Computed values

Formula  Space group  Functional  Result
Tl2HgO2  P21/c  r2SCAN+rVV10  volume 20.8 Å³ per atom
MoClF2  Imma  r2SCAN  volume 16.5 Å³ per atom
TlHgMg2  P63/mmc  r2SCAN  volume 23.2 Å³ per atom
Sc2O2(SO4)  C2/c  HSE06  calculated band gap 5.67 eV
PdNiCsF5  Imma  r2SCAN+U  formation energy -2.21 eV per atom
CoTh  R-3m  r2SCAN  magnetic moment 0.00 μB per atom
TiYSi  Pnma  PBE  calculated band gap 0.00 eV
Fe2OCl4  C2/m  r2SCAN+U+rVV10  density 3.13 g/cm³
K35F39  P-1  r2SCAN+rVV10  formation energy -2.80 eV per atom
IrNiPb2O6  R3m  PBE  largest atomic moment 1.50 μB; magnetisation 0.00 T; size of the spin polarisation at Fermi level 0.0 %; lead of parallel spins over the best other order -56 meV per magnetic atom
Pr2OSe2  P21/c  r2SCAN  density 6.28 g/cm³; energy above competing phases 5 meV/atom
HgRbS  C2/c  r2SCAN+rVV10  formation energy -0.73 eV per atom